non-crystalline SiO₂ with 4.1 F atoms per square nanometre, etch step (*O)2SiF2 + Cl2(g) → (*O)SiClF2 + *OCl (Cl2 breaking the Si-O back bond), at a site where one Si atom starts bonded to F at 1.56, F at 1.58, O at 1.60, O at 1.61 Å, 1.45 nm² cell by transition-state theory on RPBE//r2SCAN+rVV10 (remark: r2SCAN+rVV10 missed its lab check on barriers; a lower path may exist; one patch of a glass that a learned potential made; one site of one small amorphous model; the surface is metastable, as it has a lower form) => log10(rate/s⁻¹) per free site, from the gas at 1 Torr and 25 °C -43.1, log10(rate/s⁻¹) per free site, from the gas at 1 Torr and 250 °C -23.5, log10(rate/s⁻¹) per free site, from the gas at 1 Torr and 600 °C -13.0